Simulation summary

We ran r²SCAN+rVV10 on dialuminum tritelluride (No. 9) and found that its net magnetization is 0.0 μB/atom.
We ran DFT-r2SCAN on CoMn7 (No. 229) and found that its bulk modulus is 89 GPa.
We ran DFT-r2SCAN on ScAlB2O6 (No. 148) and found that its a-axis lattice thermal conductivity at 300 K (r2SCAN, phonon BTE) is 22.80 W/m·K, its r2SCAN lattice thermal conductivity κL in the b direction at 300 K from the phonon Boltzmann equation is 22.80 W/m·K, its lattice contribution to the c-axis thermal conductivity at 300 K from Boltzmann transport theory at the r2SCAN level is 19.77 W/m·K, its cutoff MFP giving half of the total lattice thermal conductivity at 300 K by the BTE with the r2SCAN meta-GGA is 44.8 nm, its isotropic average of the lattice thermal conductivity tensor at 300 K without isotopic disorder (phonon Boltzmann equation, r2SCAN meta-GGA) is 21.98 W/m·K and its 4ph scattering rate Γ_4ph normalised by the total rate for heat-carrying modes at 300 K (BTE with r2SCAN force constants) is 3.1 %.
We ran r²SCAN+U with the gap of HSE06, with independent particles on W2Cu3O9 (No. 62) and found that its extinction coefficient κ of the film at a wavelength of 193 nm is 0.38 and its optical constant n of the film at a wavelength of 193 nm is 2.44.
We ran DFT-r2SCAN on Co2Si3 (No. 194) and found that its net magnetization is 0.0 μB/atom.
When In2ZrF6 (P-3m1) is calculated with HSE06+D3, the HSE06 maximum zone-center phonon frequency without the non-analytical term correction is 610 cm-1, the strongest IR line intensity normalized to the sum of all IR intensities, calculated with HSE06 is 57 %, the IR intensity of the strongest mode (HSE06) is 2786 km/mol per formula unit, the volume-normalized sum of all IR mode intensities calculated with HSE06 is 25.84 km/mol per Å³ and the HSE06 frequency of the most intense IR mode is 446 cm-1.
We ran DFT-r2SCAN on a (105) slab of TaSc4N5 (No. 71) and found that its specific surface energy is 1.4 J m-2.
When Nd3FeO6 (Cmc21) is calculated with DFT-r2SCAN, the bulk modulus is 136 GPa.
When Al3CoHf2 (No. 194) is calculated with DFT-r2SCAN, the maximum on-site magnetic moment is 1.20 μ_B, the saturation magnetization is 0.21 T, the magnitude of the spin polarization at the Fermi level is 68 % and the energy of the lowest non-ferromagnetic order relative to the ferromagnetic state is 43 meV per magnetic atom.
We ran DFT-HSE06 on stannite-type AZTS and found that its largest eigenvalue of the κl tensor at 300 K (HSE06 + BTE) is 2.30 W/m·K and its increase in lattice thermal conductivity on isotopic purification at 300 K (HSE06) is 0.9 %.
When AlInSb2 (No. 122) is calculated with Boltzmann equation in r²SCAN+rVV10, the fractional contribution of intermode tunnelling to κph at T = 300 K from the phonon Boltzmann equation in r2SCAN is 0.68 %, the r2SCAN Boltzmann-transport lattice thermal conductivity anisotropy (highest/lowest direction) at 300 K is 1.13, the 300 K lattice thermal conductivity (LTC) in the lowest-κ direction from r2SCAN Boltzmann transport calculations is 13.63 W/m·K, the r2SCAN BTE mode-averaged phonon linewidth normalized by frequency at 300 K is 0.60 % and the BTE-calculated mean phonon thermal conductivity κph at 300 K using the r²SCAN functional is 14.77 W/m·K.
We ran PBEsol, with HSE06's band energies on BeCdS2 (No. 33) and found that its percentage of n-type resistivity due to acoustic-phonon scattering, rounded to the nearest 5% is 0.00 %, its electron momentum relaxation time is 36 fs, its best-axis electron mobility from a full-matrix-element calculation is 230 cm2/V·s, its n-type Seebeck coefficient magnitude predicted by that model for 10¹⁸ carriers/cm³ is 300 μV K⁻¹, its n-type density-of-states effective mass from HSE06 bands is 0.29 m_0 and its electron mobility weighted by the density-of-states effective mass to the power 3/2 is 33 cm2/V·s.
When ZnPdDy (No. 189) is calculated with DFT-r2SCAN, the r2SCAN electron-phonon resistivity at 300 K in the lowest-resistivity direction is 37.23 μΩ·cm.
We ran r²SCAN+rVV10 on NdPdCl (P-3m1) and found that its V/N is 26 Å³/atom.
When KNaSmTaO5 (P4/nmm) is calculated with DFT-r2SCAN (remark: 4f levels left out), the computed energy gap is 4.0 eV.
When Zr2S3 (No. 70) is calculated with DFT-r2SCAN, the formation energy is -1.9 eV per atom.